Simulation summary

crystal & space group & case & functional & direction-averaged hole mass m$_h$ (harmonic mean) [m_e] \\
\hline
Ca2CdI6 & P-31m & sheet, 1 layer & LDA & 0.759 \\
ordered BeZnTe$_{1.5}$S$_{0.5}$ & Cm, no. 8 & - & LDA & 0.261 \\